## Al(C2H5)Cl* → Al(C2H5)* + Cl* on Al/Ru-terminated RuAl(110)
rev-vdW-DF2 results
Al-Cl distance in the transition state (breaking bond): 2.61 Å
magnitude of the transition state's imaginary frequency (rigid slab): 88 cm-1
net Bader charge on the adsorbate in the transition state: 0.52 e
zero-point correction to the forward barrier: 0.02 eV